{"formula": "HNaS", "sg": "P2₁/m, no. 11", "case": "holes", "xc": "r2SCAN + spin-orbit coupling", "thermopower at 600 K for a doping level of 1e+18 cm⁻³ [μV/K]": 780, "thermopower at 600 K for a doping level of 1e+19 cm⁻³ [μV/K]": 581, "thermopower at 600 K for a doping level of 1e+20 cm⁻³ [μV/K]": 384, "thermopower at 600 K for a doping level of 1e+21 cm⁻³ [μV/K]": 195}
{"formula": "Rb2PbO3", "sg": "Cmc21", "case": "holes", "xc": "r2SCAN + spin-orbit coupling", "remark": "The holes are so heavy that they may hop rather than move in bands, which the calculation assumes", "thermopower at 600 K for a doping level of 1e+18 cm⁻³ [μV/K]": 841, "thermopower at 600 K for a doping level of 1e+19 cm⁻³ [μV/K]": 643, "thermopower at 600 K for a doping level of 1e+20 cm⁻³ [μV/K]": 444, "thermopower at 600 K for a doping level of 1e+21 cm⁻³ [μV/K]": 246}
{"formula": "CuNiSbS3", "sg": "P212121", "case": "electrons", "xc": "r2SCAN + spin-orbit coupling", "remark": "The undoped crystal's own electrons and holes change the coefficient by 10 μV/K or more up to 10¹⁹ per cm³ at 600 K and up to 10²⁰ at 900 K, and the second set's often at heavier doping and lower temperature too. Those values, of which some even have their sign reversed, hang on the gap, and on giving electrons and holes the same relaxation time. r2SCAN usually makes a gap too narrow. HSE06 gives these bands a gap of 1.39 eV", "thermopower at 600 K for a doping level of 1e+18 cm⁻³ [μV/K]": -99, "thermopower at 600 K for a doping level of 1e+19 cm⁻³ [μV/K]": -432, "thermopower at 600 K for a doping level of 1e+20 cm⁻³ [μV/K]": -309, "thermopower at 600 K for a doping level of 1e+21 cm⁻³ [μV/K]": -138}
{"formula": "CuNb₁₃O₃₃", "sg": "C2/m, no. 12", "case": "holes", "xc": "r2SCAN + spin-orbit coupling", "remark": "The undoped crystal's own electrons and holes change the coefficient by 10 μV/K or more up to 10¹⁹ per cm³ at 900 K, and the second set's often at heavier doping and lower temperature too. Those values, of which some even have their sign reversed, hang on the gap, and on giving electrons and holes the same relaxation time. r2SCAN usually makes a gap too narrow. HSE06 gives these bands a gap of 1.96 eV; The holes are so heavy that they may hop rather than move in bands, which the calculation assumes", "thermopower at 600 K for a doping level of 1e+18 cm⁻³ [μV/K]": 658, "thermopower at 600 K for a doping level of 1e+19 cm⁻³ [μV/K]": 463, "thermopower at 600 K for a doping level of 1e+20 cm⁻³ [μV/K]": 262, "thermopower at 600 K for a doping level of 1e+21 cm⁻³ [μV/K]": 60}